Simulation summary

orthorhombic Sc<sub>3</sub>Pd<sub>5</sub> (Cmcm, #63) was studied in r2SCAN, where its G-modulus equals 19 GPa and its Young's modulus E equals 54 GPa.
Zn3SeS2 (Cc) was studied in r2SCAN+rVV10, where its G-modulus equals 33 GPa and its Young's modulus E equals 87 GPa.
Within r2SCAN, hexagonal Tc<sub>3</sub>Co (P6<sub>3</sub>/mmc, #194) is found to have a G-modulus of 155 GPa and a Young's modulus E of 397 GPa.
monoclinic Zr<sub>2</sub>CoSi<sub>2</sub> (C2/m, #12) was studied in r2SCAN, where its G-modulus equals 106 GPa and its Young's modulus E equals 261 GPa.
Within r2SCAN, orthorhombic NiIrB (Fdd2, #43) is found to have a G-modulus of 74 GPa and a Young's modulus E of 202 GPa.
hexagonal KNi<sub>2</sub>In<sub>9</sub> (P6/mmm, #191) was studied in r2SCAN, where its G-modulus equals 25 GPa and its Young's modulus E equals 64 GPa.
Bi2IrMg6 (P-62m) was studied in r2SCAN, where its G-modulus equals 9 GPa and its Young's modulus E equals 26 GPa.
orthorhombic LuCuO<sub>3</sub> (Pnma, #62) was studied in r2SCAN+U, where its G-modulus equals 70 GPa and its Young's modulus E equals 183 GPa.
Bi16Se3 (R-3m) was studied in r2SCAN+rVV10, where its G-modulus equals 18 GPa and its Young's modulus E equals 46 GPa.
orthorhombic Fe<sub>5</sub>Ir (Cmmm, #65) was studied in r2SCAN, where its G-modulus equals 81 GPa and its Young's modulus E equals 215 GPa.
monoclinic Sr<sub>3</sub>ZnIn (P2<sub>1</sub>/m, #11) was studied in r2SCAN, where its G-modulus equals 9 GPa and its Young's modulus E equals 23 GPa.
Within r2SCAN+U, melilite-type Sr<sub>2</sub>MnSi<sub>2</sub>O<sub>7</sub> is found to have a G-modulus of 39 GPa and a Young's modulus E of 101 GPa.
cubic Ga<sub>7</sub>AlSb<sub>8</sub> (F-43m, #216) was studied in r2SCAN+rVV10, where its G-modulus equals 34 GPa and its Young's modulus E equals 86 GPa.
Within r2SCAN, tetragonal TbAuSb<sub>2</sub> (P4/nmm, #129) is found to have a G-modulus of 29 GPa and a Young's modulus E of 77 GPa.
cubic MnFeCo<sub>2</sub> (Fm-3m, #225) was studied in r2SCAN, where its G-modulus equals 125 GPa and its Young's modulus E equals 310 GPa.
Within r2SCAN, monoclinic YNi<sub>3</sub>ZnAl (P2/m, #10) is found to have a G-modulus of 65 GPa and a Young's modulus E of 168 GPa.